Calculated properties

crystal & space group & case & method & remark & result \\
\hline
hexagonal AlO2STi4 & P-6m2, hexagonal & - & r2SCAN & - & theoretical density 4.711 g/cm^3; nearest-neighbor distance averaged over all atoms 2.270 Å; length of lattice vector a 2.974 Å; lattice constant c 13.00 Å; average nearest-neighbor distance at the 6-coordinate O site 2.167 Å \\
Sr2CaSnTeSe3 & Pm & - & HISS & doubtful: it includes the strain energy of another functional's geometry & ΔE_mix vs. P2/m Sr2CaSnTe4 and P2/m Sr2CaSnSe4 22.36 meV/atom \\
cubic O4Rb3V & P-43m, cubic & - & HSE06 & - & calculated energy gap 3.81 eV \\
A15 V3Ga & Pm-3n & - & PET-MAD-S 1.6 (machine-learned potential) & - & V/N 13.5 A^3/atom \\
Ga4BP5 & I-4 & - & r2SCAN & - & electron effective mass m* 0.32 mₑ \\
Cu3Ga & Pm-3m & - & r2SCAN+D3(BJ) & - & V/N 12.0 A^3/atom \\
MnIr7 & Fm-3m & - & SevenNet-0 (machine-learned potential) & not the ground state; without LO-TO splitting & highest optical phonon frequency at Γ 156 cm-1 \\
Ag2ScSn & P4/mmm & - & r2SCAN & - & mean density of states in a window of roughly ±0.2 eV centred on E_F 0.548 states/eV per atom; ⟨v_F⟩ 5.553 10⁵ m/s; Drude plasma energy ħω_p averaged over directions 5.198 eV; in-plane Drude plasma frequency 5.016 eV; c-axis unscreened plasma energy 5.543 eV; ρ_0λ averaged over transport directions 12.71 10⁻¹⁶ Ω m² \\
hexagonal AsMo & P-6m2, hexagonal & under uniaxial strain of -1% in the [0001] direction & SevenNet-0 (machine-learned potential) & - & V/N 16.4 A^3/atom \\
tetragonal AgInMgTi & P4mm, tetragonal & - & SG4 & - & formation energy per atom -0.12 eV/atom \\
rhombohedral AsCaSY & R3m, rhombohedral & - & PET-OMat-S (machine-learned potential) & - & G_Hill 41.38 GPa; E_Hill 101.0 GPa; elastic stiffness coefficient c11 115.4 GPa; elastic stiffness coefficient c12 33.43 GPa; elastic stiffness coefficient c13 35.16 GPa; elastic stiffness coefficient c33 103.8 GPa \\
rhombohedral Hf2NSn & R3m, rhombohedral & - & PBEsol & - & wavenumber of the lowest-lying optical phonon at the Brillouin zone centre (negative if imaginary) 81.80 cm-1; ab-plane electron-phonon resistivity at 300 K 11.85 μΩ cm; phonon-limited resistivity along the c axis at 300 K 38.80 μΩ cm; electron-phonon coupling constant λ 0.403; electron MFP at 300 K 8.426 nm \\
rhombohedral ordered Ga0.5Al0.5Bi & R3m, rhombohedral & - & HSE06 & - & formation energy per atom -0.03 eV/atom \\
tetragonal NiPt2Ru3 & P4/mmm, tetragonal & (100)-plane biaxial strain: +1.5%, cell clamped out of plane & SCAN & - & mean density of states in a window of roughly ±0.2 eV centred on E_F 1.198 states/eV per atom \\
MoNi2Zn & P4/mmm & - & PBEsol & - & bulk elastic modulus 210 GPa \\
Ca2AuGa3 & Cm & -0.8% uniaxial strain along [001] & HSE06 & - & V/N 21.4 A^3/atom \\